monoclinic Ir3PdGeSi3 in Pm / DFT-PBE / near-Fermi-level density of states (DOS, window half-width ≈ 0.2 eV): 0.239 states/eV per atom
tetragonal tungsten selenide WSe3 in P4/nmm / PET-MAD-S 1.6 (machine-learned potential) / lowest Γ-point phonon frequency excluding acoustic modes (imaginary reported as negative): -41.26 cm^-1